Simulation summary

LiPuSe2 (R-3m, No. 166) | r2SCAN | me* 11.00 mₑ